Computed values

2H-WSe2 (space group P63/mmc) with C replacing 2.08% of the Se atoms (6.7×10²⁰ cm⁻³), bulk layered crystal, periodic array of neutral dopants, at the undoped r2SCAN+rVV10 lattice, no spin-orbit coupling / TASK on r2SCAN+rVV10 geometries (remark: not checked against measurements; the valence band edge is ill-defined) / shift caused by doping in the lowest of the levels split from the top of the valence band: -0.198 eV / spectral weight of the lowest sublevel of the split valence band edge: 73 % / doping-induced shift of the second-lowest VBM-derived level: 0.663 eV / spectral weight of the second-lowest sublevel of the split valence band edge: 22 %
Zn2SnO4 (P4122) with Si on 6.25% of the Sn sites (7.7×10²⁰ cm⁻³), periodic array of neutral dopants, at the undoped r2SCAN lattice, no spin-orbit coupling / TASK on r2SCAN geometries (remark: not checked against measurements) / shift caused by doping in the lowest of the levels split from the top of the valence band: -0.006 eV / spectral weight of the lowest sublevel of the split valence band edge: 75 % / doping-induced shift of the second-lowest VBM-derived level: 0.090 eV / spectral weight of the second-lowest sublevel of the split valence band edge: 22 %
3C-SiC (F-43m) with Zn on 3.12% of the Si sites (1.5×10²¹ cm⁻³), periodic array of neutral dopants, at the undoped r2SCAN lattice, no spin-orbit coupling / HSE06 on r2SCAN geometries (remark: not checked against measurements; its carriers are neither clearly free nor bound; the valence band edge is ill-defined) / dopant-induced shift ΔE of the lowest-lying sublevel of the minority-spin valence-band edge: -0.241 eV / spectral weight of the lowest-lying minority-spin level derived from the valence-band edge: 65 % / ΔE_VBM (doped − undoped, 2nd-lowest sublevel, minority spin): 0.945 eV / spectral weight of the second-lowest-energy component of the split valence band maximum in the minority-spin channel: 32 %
ZnTe (F-43m) with a substitutional antimony concentration of 1.1×10²¹ cm⁻³ (6.25% of the tellurium sublattice), periodic array of neutral dopants, at the undoped r2SCAN+rVV10 lattice, no spin-orbit coupling / DFT (r2SCAN) (remark: not checked against measurements) / shift caused by doping in the lowest of the levels split from the top of the valence band: -0.566 eV / spectral weight of the lowest sublevel of the split valence band edge: 12 % / doping-induced shift of the second-lowest VBM-derived level: 0.237 eV / spectral weight of the second-lowest sublevel of the split valence band edge: 87 %